{"formula": "CaHf2W2S6", "sg": "P4/mmm", "xc": "PET-OMAD-S (machine-learned potential)", "stiffness matrix element C44 [GPa]": 35.05}
{"formula": "K3BiO3", "sg": "P213", "case": "-1.5% biaxial strain in the (111) plane", "xc": "PET-OMAD-S+D3(BJ) (machine-learned potential)", "average volume per atom [Å^3/atom]": 18.8}